DFT results

Crystal, Space group, System, Method, Remark, Surface energy [J/m²]
monoclinic TiHf2C2(001) slab, C2/m, 17.6 Å thick, DFT-PBEsol, -, 2.24
tetragonal GaIn2PSb2(100) slab, I-4m2, 10.9 Å thick, DFT-HSE06, doubtful: it includes the strain energy of another functional's geometry, 0.50
tetragonal InPd2Y2(100) slab, P4/mbm, 15.3 Å thick, DFT-HSE06, doubtful: it includes the strain energy of another functional's geometry, 1.37
tetragonal AlCo4Ti5(110) slab, P4/mmm, 6.1 Å thick, MACE-MPA-0 (machine-learned potential), -, 1.81
rhombohedral InZn2La4(0001) slab, R-3m, 8.4 Å thick, r2SCAN+SOC, -, 0.74
hexagonal ZnBa(11-20) slab, P63/mmc, 11.5 Å thick, r2SCAN+SOC, doubtful: it includes the strain energy of another functional's geometry, 0.52
rhombohedral ordered Hf0.25Zr0.25Ti0.5N(11-20) slab, R-3m, 7.8 Å thick, PET-OMat-S (machine-learned potential), -, 2.40
CaMg2Cu4, I4/mmm, "(100) surface, 6.6 Å film", r2SCAN+rVV10, doubtful: it includes the strain energy of another functional's geometry, 1.39
monoclinic ordered In0.25Ga0.75P0.5As0.5(010) slab, Cm, 4.0 Å thick, BLYP+D3, doubtful: it includes the strain energy of another functional's geometry, 0.69
PdZn5, Cmmm, "(010) surface, 11.5 Å film", N12, doubtful: it includes the strain energy of another functional's geometry, 1.20
orthorhombic WHfO4(100) slab, Cmmm, 13.5 Å thick, DFT-PBEsol, -, 0.93
orthorhombic ordered In0.6Al0.4As0.8Sb0.2(010) slab, Imm2, 8.5 Å thick, DFT-PBEsol, -, 0.60
hexagonal Hf6Si2P(10-10) slab, P-62m, 12.4 Å thick, DFT-HSE06, doubtful: it includes the strain energy of another functional's geometry, 2.34
tetragonal Ag2AuSiSe4(100) slab, I-42m, 14.4 Å thick, DFT-HSE06, doubtful: it includes the strain energy of another functional's geometry, 0.18
monoclinic Sr2ZnNBi(010) slab, P21/m, 6.3 Å thick, DFT-HSE06, -, 0.71
monoclinic CdAs2(010) slab, P21/c, 8.0 Å thick, DFT-r2SCAN, -, 0.44
monoclinic Co2La6N(010) slab, C2/m, 5.7 Å thick, SevenNet-0 (machine-learned potential), -, 0.32
trigonal NiCa2C2(010) slab, P-3m1, 8.9 Å thick, DFT-HSE06, doubtful: it includes the strain energy of another functional's geometry, 0.61
Zr2In, C2/m, "(001) surface, 20.7 Å film", DFT-r2SCAN, -, 1.53
hexagonal GaNiPtSc(11-20) slab, P-6m2, 4.1 Å thick, DFT-HSE06, doubtful: it includes the strain energy of another functional's geometry, 1.58
orthorhombic GaAgS2(010) slab, -, 11.9 Å thick, GAM, doubtful: it includes the strain energy of another functional's geometry, 0.33
monoclinic AuPd5(010) slab, C2/m, 8.3 Å thick, EAM (force field), -, 1.66
Ni3C, P6322, "(11-20) surface, 6.8 Å film", DFT-r2SCAN, -, 2.47
orthorhombic RuV2(001) slab, Cmcm, 8.4 Å thick, DFT-r2SCAN, -, 2.96